At the r2SCAN+rVV10 level, the band of the Si-O stretch of OH bonded to Si (mixed with the bend of OH bonded to Si; motion of the slab's own bonds; the higher in wavenumber of 2 such; one mode per cell) at the reacting site after the step O-H* + SiMe3(OEt) → O-SiMe2(OEt)* + CH4 on amorphous SiO2 with a surface OH density of 4.1 nm⁻² (lateral cell size 1.5 nm²) (remark: one small patch, and a learned potential made the glass; the product may have lower forms) shows an average bond length for the stretching mode of 1.598 Å, a Cartesian interatomic force constant along the bond of 31.4 eV/Å² and a contribution of the assigned motion to the band of 64 %.